HSE06 on r2SCAN geometries gives an In atom (bonded to 5 O at 2.05 to 2.30 Å) in non-crystalline In–Ga–Zn oxide with [In]:[Ga]:[Zn] = 2:2:1 (quenched structure 7, no defects) (remark: such values missed their lab check, which had only other elements; a learned potential made the glass) a C_Q (e²qQ/h) of ¹¹⁵In of -409 MHz.

r2SCAN gives an In atom (bonded to 5 O; 3.89 Å from the defect) at an O vacancy holding one H (charge +1; as H on metal; the missing O was bonded to 2 In and 1 Ga; nearest metals In at 1.8 Å, In at 2.0 Å, Ga at 2.8 Å, In at 3.6 Å and Ga at 3.7 Å) in amorphous InGaO_x (In/Ga = 1/1) (remark: such values missed their lab check, which had only other elements; a learned potential made the glass; includes a lasting rearrangement of the glass; the sign means little, as η is near 1) a C_Q (e²qQ/h) of ¹¹⁵In of 214 MHz and an asymmetry ηQ of the quadrupole coupling tensor of 0.93.

r2SCAN predicts that an In atom (with a share of the trapped electrons; neighbours O at 2.14, 2.22, 2.24, 2.41 and 2.47 Å; nearest metal Zn at 2.61 Å; 2.01 Å from the defect) at an O vacancy holding one H (charge -1; as H on metal; the missing O was bonded to 3 In and 1 Zn; nearest metals Zn at 1.7 Å, In at 2.0 Å, In at 2.3 Å, In at 2.3 Å and Zn at 3.0 Å) in amorphous InGaZnO4 (remark: such values missed their lab check, which had only other elements; a learned potential made the glass; it may ionize in a larger cell; metals trap two of the electrons, and in HSE06 such forms are almost never as stable as charge +1; the sign means little, as η is near 1) has a C_Q (e²qQ/h) of ¹¹⁵In of 198 MHz and an asymmetry ηQ of the quadrupole coupling tensor of 0.95.

r2SCAN gives an In atom (bonded to 5 O at 2.04 to 2.23 Å) in non-crystalline In–Ga–Zn oxide with [In]:[Ga]:[Zn] = 4:2:3 (quenched structure 2, no defects) (remark: such values missed their lab check, which had only other elements; a learned potential made the glass) a C_Q (e²qQ/h) of ¹¹⁵In of -158 MHz and an asymmetry ηQ of the quadrupole coupling tensor of 0.84.

HSE06 on r2SCAN geometries predicts that an In atom (bonded to 6 O; 3.68 Å from the defect) at interstitial H (charge -1; as H on metal; nearest metals In at 1.9 Å, In at 2.0 Å, In at 2.9 Å, In at 3.1 Å and In at 3.1 Å) in amorphous form of In2O3 (remark: such values missed their lab check, which had only other elements; a learned potential made the glass; usually not the lowest form at this charge) has a C_Q (e²qQ/h) of ¹¹⁵In of 215 MHz.

LAK on r2SCAN geometries predicts that an In atom (bonded to 5 O; 2.98 Å from the defect) at interstitial H (charge +1; as a hydroxyl; nearest metals In at 2.6 Å, In at 2.8 Å, In at 2.8 Å, In at 3.0 Å and Ga at 3.1 Å) in non-crystalline In–Ga–Zn oxide with [In]:[Ga]:[Zn] = 2:1:1 (remark: such values missed their lab check, which had only other elements; a learned potential made the glass) has a C_Q (e²qQ/h) of ¹¹⁵In of -192 MHz.

r2SCAN predicts that an In atom (neighbours O at 2.08, 2.12, 2.17 and 2.42 Å; H at 1.73 Å; nearest metal Zn at 3.05 Å; 1.73 Å from the defect) at an O vacancy holding two H (charge 0; as two H on metals; the missing O was bonded to 3 In and 1 Zn; nearest metals In at 2.1 Å, Zn at 2.3 Å, In at 2.5 Å, In at 2.6 Å and Zn at 3.4 Å) in amorphous In-Ga-Zn oxide (In:Ga:Zn = 1:1:2) (remark: such values missed their lab check, which had only other elements; a learned potential made the glass; includes a lasting rearrangement of the glass) has a C_Q (e²qQ/h) of ¹¹⁵In of -447 MHz and an asymmetry ηQ of the quadrupole coupling tensor of 0.65.

LAK on r2SCAN geometries gives an In atom (bonded to 5 O; to 6 O without the defect; 2.65 Å from the defect) at an O vacancy (charge +2; the missing O was bonded to 4 In; nearest metals In at 2.4 Å, Ga at 2.4 Å, In at 2.6 Å, In at 2.7 Å and In at 2.7 Å) in non-crystalline In–Ga–Zn oxide with [In]:[Ga]:[Zn] = 3:1:1 (remark: such values missed their lab check, which had only other elements; a learned potential made the glass; the structure isn't a minimum in HSE06) a C_Q (e²qQ/h) of ¹¹⁵In of 202 MHz.

HSE06 on r2SCAN geometries gives an In atom (neighbours O at 2.03, 2.08, 2.12, 2.12 and 2.25 Å; nearest metal Ga at 3.00 Å; 2.3 Å from the defect) at an O vacancy (charge +2; the missing O was bonded to 3 In; nearest metals In at 2.3 Å, In at 2.5 Å, In at 2.7 Å, Ga at 3.3 Å and Ga at 3.9 Å) in amorphous In-Ga-Zn oxide (In:Ga:Zn = 1:2:1) (remark: such values missed their lab check, which had only other elements; a learned potential made the glass) a C_Q (e²qQ/h) of ¹¹⁵In of 332 MHz and an asymmetry ηQ of the quadrupole coupling tensor of 0.64.

HSE06 on r2SCAN geometries predicts that an In atom (bonded to 5 O; 2.15 Å from the defect) at an O vacancy (charge +2; the missing O was bonded to 4 In; nearest metals In at 2.1 Å, In at 2.2 Å, In at 2.3 Å, In at 2.3 Å and In at 3.4 Å) in amorphous In-Zn oxide (In:Zn = 5:1) (remark: such values missed their lab check, which had only other elements; a learned potential made the glass; includes a lasting rearrangement of the glass) has a C_Q (e²qQ/h) of ¹¹⁵In of 256 MHz.

r2SCAN predicts that an In atom (neighbours O at 2.12, 2.12, 2.15, 2.30, 2.33 and 2.42 Å; nearest metal In at 3.18 Å; 2.7 Å from the defect) at interstitial H (charge +1; as a hydroxyl; nearest metals In at 2.6 Å, Zn at 2.6 Å, In at 2.7 Å, In at 2.8 Å and Ga at 3.2 Å) in non-crystalline In–Ga–Zn oxide with [In]:[Ga]:[Zn] = 4:1:1 (remark: such values missed their lab check, which had only other elements; a learned potential made the glass) has a C_Q (e²qQ/h) of ¹¹⁵In of -233 MHz and an asymmetry ηQ of the quadrupole coupling tensor of 0.72.

LAK on r2SCAN geometries gives an In atom (bonded to 6 O; 3.73 Å from the defect) at interstitial H (charge +1; as a hydroxyl; nearest metals In at 2.4 Å, Ga at 2.6 Å, In at 2.7 Å, In at 2.9 Å and Ga at 3.2 Å) in amorphous InGaO_x (In/Ga = 3/1) (remark: such values missed their lab check, which had only other elements; a learned potential made the glass) a C_Q (e²qQ/h) of ¹¹⁵In of -238 MHz.